First-principles data

Formula  Case  Method  Remark  Result
AlN(10-10) with 1 ML NH2 atop surface Al and 1 ML H atop surface N (one per site)  band of the symmetric N-H stretch of weakly hydrogen-bonded NH2 bonded to Al and Hf (one mode per cell) at the reacting site after the step N-H* + Hf(NMe2)4 → N-Hf(NMe2)3* + HNMe2, 0.9 nm² surface cell  PBEsol  not checked against measurements; the product may have lower forms  absolute IR intensity A per cell (E-field perpendicular to the surface) 0.2 km/mol
clean Si(111)-2×2 with adatoms  band of the antisymmetric Si-H stretch of SiH2 bonded to Cl and Si (one mode per cell) at the reacting site after the step SiH2Cl2(g) → SiH2Cl* + Cl* (at an adatom and the nearest rest atom (bare Si and bare Si)), 1.5 nm² surface cell  PBEsol  not checked against measurements; the product may have lower forms  absolute IR intensity A per cell (E-field perpendicular to the surface) 0.0 km/mol
clean Si0.75Ge0.25(001)-2×1  band of the Si-H stretch of SiH bonded to Ge and two Si (one mode per cell) at the reacting site after the step SiH2Cl2(g) → SiHCl2* + H* (at the two atoms of one dimer (bare Si and bare Si)), 2.4 nm² cell  rev-vdW-DF2  not checked against measurements; the product may have lower forms  absolute IR intensity A per cell (E-field perpendicular to the surface) 9.6 km/mol
H-terminated Ge(100)-(2×1) (one H per dimer atom)  band of the Mo-Cl stretch of Cl bonded to Mo (mixed with the skeletal bend at Mo bonded to Cl, Ge and two O; one mode per cell) at the reacting site after the step Ge-H* + MoO2Cl2 → Ge-MoO2Cl* + HCl, 1.3 nm² surface cell  PBEsol  not checked against measurements; the product may have lower forms; rough, from few k-points  IR band intensity per simulation cell (sum over both field directions parallel to the surface) 50 km/mol